* a-SiO2 surface with OH coverage of 4.1 nm⁻², etch step (*O)2SiF2 + CF4(g) → (*O)SiF3 + *OCF3 (CF4 breaking the Si-O back bond; once the site has reacted with 1 HF), at the Si atom initially bonded to two F (1.57, 1.58 Å) and two O (1.60, 1.61 Å), 1.61 Å bond cleaved, 1.45 nm² surface cell: r²SCAN+rVV10 (remark: one patch of a glass that a learned potential made; one site of one small amorphous model; the surface is metastable, as it has a lower form; charges from the smooth valence density) Bader charge on the reacting Si in the TS 3.29 e, Bader charge on the reacting O in the TS -1.58 e, Bader charge on the reacting C in the TS 2.65 e, Bader charge on the reacting F in the TS -0.83 e